DFT results

crystal	space group	system	theory	result
Zn7Cu4La3	C2/m	neutral lanthanum-on-copper antisite (9-fold site), 28-atom supercell	HSE06	near-Fermi-level density of states (DOS, window half-width ≈ 0.4 eV) 0.474 states/eV per atom
Ta2ZrK3O9	P-3m1	neutral potassium-site vacancy (site 1 of 2), 45-atom supercell	SOGGA11	near-Fermi-level density of states (DOS, window half-width ≈ 0.4 eV) 0.487 states/eV per atom
Hf2ZrSnS8	Pm	sheet, 2 layers	r2SCAN+D3(BJ)	energy of cleavage 0.33 J/m^2
CTGS (Ca3Ga3Si2TaO14)	-	-	HSE06	calculated largest Eg near the Fermi energy 5.863 eV; calculated HOMO-LUMO energy gap ΔEHL 5.863 eV